{"compound": "CoPt3 intermetallic", "space_group": "No. 123", "method": "rSCAN", "elastic constant C12 [GPa]": 127.7, "elastic constant C13 [GPa]": 192.1, "elastic constant C33 [GPa]": 330.4, "elastic constant C44 [GPa]": 100.4, "largest atomic spin magnetic moment [Bohr magnetons]": 2.210, "Poisson's ratio (Hill)": 0.332, "experiment": "CoPt3 (Cu3Au type, Pm-3m): ordered moment 1.64 μB (for Co, atomically ordered)"}
{"compound": "half-Heusler URhSb", "method": "r²SCAN", "elastic constant C12 [GPa]": 88.05, "elastic constant C44 [GPa]": 27.95, "largest atomic spin magnetic moment [Bohr magnetons]": 2.114, "Poisson's ratio (Hill)": 0.366, "longitudinal acoustic velocity (polycrystalline average) [km s⁻¹]": 3.982, "polycrystalline transverse sound velocity [km s⁻¹]": 1.830}
{"compound": "CoAg intermetallic", "space_group": "No. 129", "method": "r²SCAN", "remark": "doubtful: it relaxed to a cell whose proportions differ from the given one's by over 8%", "elastic constant C12 [GPa]": 82.90, "elastic constant C13 [GPa]": 123.9, "elastic constant C33 [GPa]": 151.8, "elastic constant C44 [GPa]": 64.72, "largest atomic spin magnetic moment [Bohr magnetons]": 2.006, "orbital moment of the most magnetic element [Bohr magnetons]": 0.080}
{"compound": "FeCo2Ga intermetallic", "space_group": "No. 225", "method": "GGA-PBEsol", "elastic constant C12 [GPa]": 182.7, "elastic constant C44 [GPa]": 148.0, "largest atomic spin magnetic moment [Bohr magnetons]": 2.764, "Poisson's ratio (Hill)": 0.306, "longitudinal acoustic velocity (polycrystalline average) [km s⁻¹]": 6.185, "polycrystalline transverse sound velocity [km s⁻¹]": 3.270}
{"compound": "cobalt gallium germanide Co2GaGe", "space_group": "No. 225", "system": "in the unit cell of Co2AlGe", "method": "GGA-PBEsol", "elastic constant C12 [GPa]": 170.8, "elastic constant C44 [GPa]": 70.48, "largest atomic spin magnetic moment [Bohr magnetons]": 0.601, "Poisson's ratio (Hill)": 0.357, "longitudinal acoustic velocity (polycrystalline average) [km s⁻¹]": 5.648, "polycrystalline transverse sound velocity [km s⁻¹]": 2.663}
{"compound": "HfMnIrRh", "space_group": "F-43m", "method": "GGA-PBEsol", "elastic constant C12 [GPa]": 189.5, "elastic constant C44 [GPa]": 111.5, "largest atomic spin magnetic moment [Bohr magnetons]": 3.780, "Poisson's ratio (Hill)": 0.353, "longitudinal acoustic velocity (polycrystalline average) [km s⁻¹]": 4.603, "polycrystalline transverse sound velocity [km s⁻¹]": 2.194}
{"compound": "MoMnIrGe", "space_group": "F-43m", "method": "GGA-PBEsol", "remark": "doubtful", "elastic constant C12 [GPa]": 197.3, "elastic constant C44 [GPa]": 120.2, "largest atomic spin magnetic moment [Bohr magnetons]": 2.633, "magnetocrystalline anisotropy energy (positive for an easy axis) [meV per atom]": 0.000, "MAE density (easy axis if positive) [MJ/m³]": 0.000, "orbital moment of the most magnetic element [Bohr magnetons]": 0.056}
{"compound": "LiMgCoPb intermetallic", "space_group": "No. 216", "system": "in the unit cell of LiMgPtPb", "method": "GGA-PBEsol", "elastic constant C12 [GPa]": 24.64, "elastic constant C44 [GPa]": 41.78, "largest atomic spin magnetic moment [Bohr magnetons]": 0.668, "Poisson's ratio (Hill)": 0.180, "longitudinal acoustic velocity (polycrystalline average) [km s⁻¹]": 3.298, "polycrystalline transverse sound velocity [km s⁻¹]": 2.060}